Simulation summary

## trigonal In₉AlGa₂Se₁₂ [P31m, #157]
vdW-DF2 results
calculated band gap: 0.39 eV

## monoclinic HfWO₄(100) surface [P2₁, #4], 9.9 Å film
PET-MAD-S 1.6+D3(BJ) (machine-learned potential) results
surface energy: 1.60 J/m²